Within LDA, SiSn (space group Cm) (+2% biaxial strain parallel to (001), zero out-of-plane strain) is found to have a calculated E_gap of 0.00 eV. TaSiC2 (space group P3m1) (at the lattice parameters of VSiC2) was studied in PBEsol, where its calculated E_gap equals 0.00 eV.